Simulation summary

hexagonal DyRhIn in P-62m / DFT-r2SCAN / single-crystal elastic constant C11 149 GPa / single-crystal elastic constant C12 96.5 GPa / single-crystal elastic constant C13 90.6 GPa / single-crystal elastic constant C33 130 GPa / single-crystal elastic constant C44 45.7 GPa
orthorhombic FrF3 in P212121 / DFT-r2SCAN / distance to the convex hull 0.0 meV/atom / density 5.11 g/cm^3 / energy of formation including the spin-orbit interaction -1.526 eV/atom
rhombohedral AgSn3Se6 in R3 / r2SCAN+rVV10 / real part of the dielectric function at 633 nm 12 / imaginary part of the dielectric function at 633 nm 8.5
TbFe2Al10 in Cmcm / DFT-r2SCAN / single-crystal elastic constant C11 210 GPa / single-crystal elastic constant C12 48.8 GPa / single-crystal elastic constant C13 47.2 GPa / single-crystal elastic constant C22 235 GPa / single-crystal elastic constant C23 44.3 GPa / single-crystal elastic constant C33 200 GPa
hexagonal La3NiSn3Ge2 in P-62m / DFT-r2SCAN / L* 78 / a* coordinate in CIELAB color space 4 / colour coordinate b* -1 / metric chroma C*_ab 4
AgHg3Cl8 in P-1 / r2SCAN+rVV10 / m_h* (16° from b) 4.4 mₑ / m_h at 21° to [100] 6.2 mₑ
MgZr3Fe8 in R3m / DFT-r2SCAN / free-carrier plasma frequency 2.55 eV / square root of the mean-square Fermi velocity 2.84 ×10⁵ m/s / product of resistivity and mean free path 25.3 ×10⁻¹⁶ Ω m² / min. plasma freq. 2.38 eV / Drude plasma energy (maximum over directions) 2.63 eV / resistivity × MFP along the best axis 23.8 ×10⁻¹⁶ Ω m²
Hf3C2 in R-3m / DFT-r2SCAN / mean imaginary dielectric constant ε₂ due to interband transitions at wavelengths of 800 to 2500 nm 22
tetragonal Pd5BiTe in P4/mmm / DFT-r2SCAN / product of resistivity and electron mean free path along the least favourable axis 15.8 ×10⁻¹⁶ Ω m²
trigonal Cr3Se4 in P-3m1 / r2SCAN+rVV10 / calculated band gap of the insulating spin channel 1.27 eV
trigonal HfTiP2 in P-3m1 / DFT-r2SCAN / PDOS(E_F) of hafnium 5d orbitals per eV per atom of Hf 0.42 / PDOS(E_F) of titanium 3d orbitals per eV per atom of Ti 0.69 / PDOS(E_F) of phosphorus 3p orbitals per eV per atom of P 0.048
orthorhombic TlIO2F2 in Pca21 / DFT-r2SCAN / thallium electric field gradient (V_zz) -4.87 ×10²¹ V/m² / Tl quadrupolar asymmetry parameter η_Q 0.77 / iodine electric field gradient (V_zz) -67.8 ×10²¹ V/m² / I quadrupolar asymmetry parameter η_Q 0.87 / absolute value of the nuclear quadrupole coupling constant of iodine 1128 MHz / position of the highest-frequency peak in the iodine NQR spectrum 305 MHz
monoclinic LiHgNpO5 in C2/c / DFT-r2SCAN / average Bader charge of Li 0.91 e / average Bader charge of Hg 1.05 e / average Bader charge of Np 2.97 e / average Bader charge of O -0.99 e
monoclinic CsKCoBr4 in P21/m / r2SCAN+U+rVV10 / density-of-states mass of conduction electrons 16 mₑ / effective density of states for electrons at T = 300 K 1.6e+21 cm^-3 / separation between the lowest conduction band and the next one of the same spin 0.03 eV / hole eff. mass 4.3 mₑ / hole DOS mass m_dh 6.2 mₑ / VB effective density of states at 300 K 3.8e+20 cm^-3
monoclinic Ca5SeS4 in C2/m / DFT-r2SCAN / density-of-states mass of conduction electrons 1.1 mₑ / effective density of states for electrons at T = 300 K 2.8e+19 cm^-3 / energy offset of the second conduction band from the first 1.17 eV / hole eff. mass 0.80 mₑ / hole DOS mass m_dh 0.88 mₑ / VB effective density of states at 300 K 2.1e+19 cm^-3
monoclinic Li2Sr2UTe5 in C2/m / r2SCAN+rVV10 shifted to the HSE06 gap / calculated absorption onset relative to the band gap 0.43 eV / photon energy at which the direct absorption coefficient reaches 10 μm⁻¹ 2.16 eV / coefficient of direct absorption for 589 nm light 5.6 per μm / ideal solar cell efficiency for a 0.5 μm thick absorber with direct absorption only 18.5 %
cubic CoPtCuGa in F-43m / DFT-r2SCAN / absorption cross section per unit volume of a small sphere in water from 400 to 700 nm 24 μm²/μm³ / absorption cross section per unit volume of a small sphere in water from 700 to 1350 nm 3.9 μm²/μm³
MgPt2In3 in Pmc21 / DFT-r2SCAN / mean Bader atomic volume of magnesium 6.6 Å^3 / mean Bader atomic volume of platinum 27.1 Å^3 / mean Bader atomic volume of indium 19.5 Å^3
tetragonal SrAu3In4 in P4/mmm / DFT-r2SCAN / PDOS(E_F) of strontium 4d orbitals per eV per atom of Sr 0.38 / PDOS(E_F) of gold 5d orbitals per eV per atom of Au 0.080 / PDOS(E_F) of indium 5s orbitals per eV per atom of In 0.079 / PDOS(E_F) of indium 5p orbitals per eV per atom of In 0.40
orthorhombic Zr3Co2Ir in Cmmm / DFT-r2SCAN / single-crystal elastic constant C44 69.1 GPa / single-crystal elastic constant C55 71.6 GPa / single-crystal elastic constant C66 71.4 GPa
monoclinic Hg3PaTe2Cl6 in P21/c / r2SCAN+rVV10 / occupation n_5d per Hg atom 9.9 / mercury 5d band centre (filled states only, valence band top at zero) -7.82 eV / occupation n_6d per Pa atom 2.2 / occupation n_5f per Pa atom 1.8 / protactinium 5f band centre (filled states only, valence band top at zero) -1.57 eV / occupation n_5s per Te atom 1.9
triclinic C16H10BrNO4 in P-1 / r2SCAN+rVV10 / occupation n_2p per C atom 2.7 / carbon 2p band centre (filled states only, valence band top at zero) -4.83 eV / occupation n_1s per H atom 0.7 / hydrogen 1s band centre (filled states only, valence band top at zero) -5.64 eV / occupation n_2p per O atom 4.4 / oxygen 2p band centre (filled states only, valence band top at zero) -3.76 eV
tetragonal Ta2MoGa in P4/mmm / DFT-r2SCAN / tantalum electric field gradient (V_zz) -18.9 ×10²¹ V/m² / Ta quadrupolar asymmetry parameter η_Q 0.00 / absolute value of the nuclear quadrupole coupling constant of tantalum 1452 MHz / position of the highest-frequency peak in the tantalum NQR spectrum 311 MHz / molybdenum electric field gradient (V_zz) 7.16 ×10²¹ V/m² / Mo quadrupolar asymmetry parameter η_Q 0.00
Ni2Ru2Rh7 in P-1 / DFT-r2SCAN / magnetization M 0.18 Bohr magnetons per atom